* Al3B3N3SbP2 [No. 157]: DFT (r2SCAN) mean atomic volume 12.3 Å³/atom
* C10H10Br4N2Zn [No. 14], on the lattice of C10H10Cl4N2Zn: CAM-B3LYP theoretical VBM–CBM gap 5.72 eV